Computed values

[r²SCAN+rVV10] lanthanum ditelluride (LaTe₂) (space group P4/nmm): K0 = 59 GPa
[r2SCAN] Zn₇Al₆ (space group R3̄m): atomic volume = 15 Å^3/atom
[HSE06] Rb₄Zr₆BCl₁₈ (space group C2/m): calculated band gap = 0.6 eV
[r²SCAN+rVV10] Ag2GaSnTe4 (space group Fmm2): Ag 4d partial density of states at the Fermi level per eV per Ag atom = 0.043, Ga 4s partial density of states at the Fermi level per eV per Ga atom = 0.020, Ga 4p partial density of states at the Fermi level per eV per Ga atom = 0.091, Sn 5s partial density of states at the Fermi level per eV per Sn atom = 0.33, Sn 5p partial density of states at the Fermi level per eV per Sn atom = 0.12, Te 5s partial density of states at the Fermi level per eV per Te atom = 0.015
[r²SCAN+rVV10] Ba₄AuI₂Br (space group P2/m): DOS at the Fermi level = 0.53 per eV per atom
[r²SCAN+rVV10] La₆Bi₃TeSe₂ (space group C2/m): free-carrier plasma frequency = 2.95 eV, rms Fermi velocity ⟨v_F²⟩^(1/2) = 4.89 ×10⁵ m/s, ρ·λ = 29.0 ×10⁻¹⁶ Ω m², lowest plasma frequency ωp = 2.78 eV, ħω_p (max) = 3.19 eV, figure of merit ρλ along the optimal transport axis = 25.1 ×10⁻¹⁶ Ω m²
[r2SCAN] Mg8RhAu2 (space group C2/m): Rh 4d partial density of states at the Fermi level per eV per Rh atom = 0.42, Au 5d partial density of states at the Fermi level per eV per Au atom = 0.035
[r²SCAN+rVV10] potassium tetrachloroplumbate(II) (K₂PbCl₄) (space group Pbam): E(VB) − E(VB−1) = 0.32 eV